Simulation summary

Calculations on a Br atom (bonded to Ti, and to Ir of the surface; one of 3 alike) of intact adsorbed TiBr4 on pristine Ir(111) (coverage 0.98 per nm²) with RPBE ΔSCF on r2SCAN+rVV10 geometries (remark: not checked against measurements) yield a ΔBE(Br 3d5/2) vs. Br bonded to Ti in TiBr₄(g) (adsorbate-free surface work function Φ added) of -1.92 eV.
Calculations on a Br atom (bonded to Ta of the surface; accepting an H bond from O) of reacted HBr (split into Br (on Ta) and H (on O)) on a-Ta₂O₅ (4.7 OH/nm²) (coverage 0.79 per nm²) with r2SCAN ΔSCF on r2SCAN+rVV10 geometries (remark: not checked against measurements; one small patch, and a learned potential made the glass; the surface is metastable, as it has a lower form; other products may be lower) yield a ΔBE(Br 3d5/2) vs. Br bonded to H in HBr(g) of -4.22 eV, a ΔBE_initial(Br 3d5/2) vs. Br bonded to H in HBr(g) of -1.87 eV and a Br 3d5/2 core-level shift minus its initial-state part, relative to Br bonded to H in gas-phase HBr of -2.35 eV.
With r2SCAN ΔSCF on r2SCAN+rVV10 geometries, we obtain for a Br atom (bonded to 2 Zr of the surface) of reacted Br2 (split into Br (on Zr) and Br (on O and Zr)) on clean monoclinic ZrO₂(1̄11) surface (coverage 0.75 per nm²) (remark: not checked against measurements; other products may be lower) a ΔBE(Br 3d5/2) vs. Br bonded to Br in Br₂(g) of -4.02 eV, an initial-state term of ΔEB(Br 3d5/2) relative to Br bonded to Br in gaseous Br₂ of -2.04 eV and a core-hole relaxation part of ΔEB(Br 3d5/2) w.r.t. Br bound to a neighbouring Br in gas-phase Br₂ of -1.98 eV.